DFT results

According to r2SCAN, an interstitial arsenic atom (As_i) in c-Si has a distance from the As atom to its nearest neighbour, Si (charge +1) of 2.34 Å, a distance from the As atom to its nearest neighbour, Si (charge 0) of 2.28 Å and a distance from the As atom to its nearest neighbour, Si (charge -1) of 2.22 Å. According to PBEsol, an indium–vacancy defect pair (In_Mo–Vac_Mo) in Mo (No. 229) (at the lowest point of the migration energy curve) (remark: this method missed its lab check) has a lowest principal value of the elastic dipole (positive if it expands the crystal) of -7.9 eV, a middle principal value of the elastic dipole (positive if it expands the crystal) of -2.2 eV and a highest principal value of the elastic dipole (positive if it expands the crystal) of -2.2 eV. At the ωB97M-V//ωB97X-D3(BJ) level, O-atom loss on electron ionization of gaseous RuOF4 (products: RuF4⁺ + O + 2 e⁻) (remark: not checked against measurements; unsure, as CCSD(T) disagrees; a ground state's spin is unsure) shows a thermochemical threshold energy at 0 K of 14.79 eV. According to r²SCAN+rVV10, tetragonal (P42/nmc) ZrO2 with Y on 6.25% of the cation sites, Ti on 3.12% of the cation sites and compensating vacancies on 1.56% of the O sites (stress-free, one quasi-random Zr29Y2TiO63 cell) (remark: not checked against measurements) has a shortest edge of the pseudocubic cell of 5.099 Å, a middle edge of the pseudocubic cell of 5.099 Å and a longest edge of the pseudocubic cell of 5.171 Å. At the rev-vdW-DF2 level, the reaction 3 MoF6(g) + 7 SiH3CH3(g) → Mo3Si(s) + 6 SiF3CH3(g) + 10 H2(g) + CH4(g) (remark: this method missed its lab check, putting depositions too far uphill) shows an electronic reaction energy of -22.02 eV, a reaction free energy with each gas at 1 bar (200 °C) of -25.71 eV, a reaction free energy with each gas at 1 bar (300 °C) of -26.43 eV and a reaction free energy with each gas at 1 bar (400 °C) of -27.16 eV. According to optB88-vdW//r²SCAN+rVV10, the reaction [C2H3O2]* + Ta(NMe2)5 → NMe2* + [C2H3O2]Ta(NMe2)4* (Ta(NMe2)5 = pentakis(dimethylamido)tantalum) at a full inhibitor layer of acetic acid (bound by AcOH → C2H3O2* + ½ H2; 7.6 per nm²) on bare Ru(0001) surface (supercell area of 1.57 nm²) (remark: not checked against measurements; a surface atom is drawn up, over an unknown barrier; from a constrained structure, not a true saddle) has a transition-state energy (relative to the separated reactants) of 6.18 eV and an activation barrier (from the adsorbed state) of 7.02 eV. At the rev-vdW-DF2 level, cleavage of hydrogen from surface-bound CH2CHCH, with CHCHCH and H both staying adsorbed, on θ-CuAl2(001) terminated by aluminum (remark: not checked against measurements) shows a reaction energy (each species adsorbed separately) of 0.29 eV. According to rev-vdW-DF2//r²SCAN+rVV10, the reaction Sc* + 3 F* + Sn(acac)2(g) → Sc vacancy + ScF2(acac)(g) + SnF(acac)(g) at a top Sc atom (originally bonded to 5 F) on fivefold-coordinated site on ScF3(100) (cell area 1.62 nm²) (remark: r2SCAN+rVV10 missed its lab check on which materials etch; the vacancy's form may be peculiar to r2SCAN+rVV10) has an overall reaction energy per atom removed of 3.97 eV.